CdSc$_2$S$_4$ thiospinel was studied in r2SCAN+rVV10 with independent particles and HSE06's gap, where absorption reaches 1 per μm, where its optical absorption edge taken at α = 1 μm⁻¹ equals 2.19 eV. In$_8$TeS$_7$ (R3m) was studied in r2SCAN+rVV10 with independent particles and HSE06's gap, where absorption reaches 1 per μm, where its optical absorption edge taken at α = 1 μm⁻¹ equals 1.69 eV. Y3Zr9Pt9Au3Sb16 (R3m) was studied in r2SCAN with independent particles and HSE06's gap, where absorption reaches 1 per μm (remark: by direct transitions alone, 0.33 eV above the indirect gap), where its optical absorption edge taken at α = 1 μm⁻¹ equals 0.58 eV. Within an independent-particle absorption spectrum (r2SCAN, shifted to HSE06's gap), Chevrel-phase ThMo$_6$S$_8$ (remark: by direct transitions alone, 0.19 eV above the indirect gap) is found to have an optical absorption edge taken at α = 1 μm⁻¹ of 1.58 eV. Within r2SCAN+rVV10 with independent particles and HSE06's gap, where absorption reaches 1 per μm, DySBr (Pmmn) (remark: 0.48 eV above the gap) is found to have an optical absorption edge taken at α = 1 μm⁻¹ of 4.23 eV. orthorhombic SrCuO$_2$ was studied in r2SCAN+U with independent particles and r2SCAN+U's gap, where absorption reaches 1 per μm (remark: by direct transitions alone, 0.06 eV above the indirect gap), where its optical absorption edge taken at α = 1 μm⁻¹ equals 1.87 eV. Fe$_4$O$_5$ (Cmcm) was studied in r2SCAN+U with independent particles and r2SCAN+U's gap, where absorption reaches 1 per μm, where its optical absorption edge taken at α = 1 μm⁻¹ equals 1.29 eV. Zn$_3$Sn$_4$O$_7$ (Cmc2$_1$) was studied in r2SCAN with independent particles and HSE06's gap, where absorption reaches 1 per μm, where its optical absorption edge taken at α = 1 μm⁻¹ equals 3.17 eV. PtSnSe (R3) (gap: HSE06, wavelength: 589, thickness: 500) was studied in r2SCAN+rVV10 with independent particles and HSE06's gap, where absorption reaches 1 per μm (remark: by direct transitions alone, 0.31 eV above the indirect gap), where its optical absorption edge taken at α = 1 μm⁻¹ equals 1.20 eV. KInSb4 (Pnma) (gap: own, wavelength: 589, thickness: 500) was studied in r2SCAN with independent particles and HSEsol's gap, where absorption reaches 1 per μm, where its optical absorption edge taken at α = 1 μm⁻¹ equals 0.84 eV. Within r2SCAN+rVV10 with independent particles and HSE06's gap, where absorption reaches 1 per μm, Mg$_2$Zn$_5$Al$_2$(Br$_2$Cl)$_2$(OH)$_{14}$F$_4$ (P$\bar{1}$) (remark: by direct transitions alone, 0.23 eV above the indirect gap) is found to have an optical absorption edge taken at α = 1 μm⁻¹ of 3.41 eV. Within r2SCAN with independent particles and HSE06's gap, where absorption reaches 1 per μm, GaAsHCl (P3m1) is found to have an optical absorption edge taken at α = 1 μm⁻¹ of 2.23 eV. Within r2SCAN+rVV10 with independent particles and HSE06's gap, where absorption reaches 1 per μm, BaHfTe$_3$ (Pnma) (gap: HSE06, wavelength: 248, thickness: 500) is found to have an optical absorption edge taken at α = 1 μm⁻¹ of 0.35 eV. SrSb$_2$Te$_6$Se$_4$ (C222$_1$) (gap: HSE06, wavelength: 589, thickness: 50) was studied in r2SCAN with independent particles and HSE06's gap, where absorption reaches 1 per μm (remark: by direct transitions alone, 0.20 eV above the indirect gap), where its optical absorption edge taken at α = 1 μm⁻¹ equals 1.26 eV. iron(II,III) oxide (Fe$_3$O$_4$) (P4$_1$) (gap: own, wavelength: 700, thickness: 300) was studied in r2SCAN+U with independent particles and r2SCAN+U's gap, where absorption reaches 1 per μm (remark: by direct transitions alone, 0.10 eV above the indirect gap), where its optical absorption edge taken at α = 1 μm⁻¹ equals 1.16 eV. MgWO4 (C2/m) (gap: own, wavelength: 589, thickness: 500) was studied in r2SCAN with independent particles and r2SCANh's gap, where absorption reaches 1 per μm (remark: by direct transitions alone, 0.52 eV above the indirect gap), where its optical absorption edge taken at α = 1 μm⁻¹ equals 4.50 eV.